Si(100)-(2×1), with one Cl on each dimer atom, reaction SiH3Cl → SiH3* + Cl* (opening one of the surface's Si-Si bonds), 1.18 nm² cell by rev-vdW-DF2//r²SCAN+rVV10 (remark: r2SCAN+rVV10 missed its lab check on barriers) → transition-state energy relative to the adsorbed state 2.72 eV, transition-state energy referenced to the reactants at infinite separation 2.53 eV
gaseous RuOCl⁻, quintet, anion of: chlorooxoruthenium by B2GP-PLYP-D3(BJ)//ωB97X-D3(BJ) (remark: the singlet is spin-contaminated, so the true gap may differ much) → quintet-to-singlet electronic energy change 0.40 eV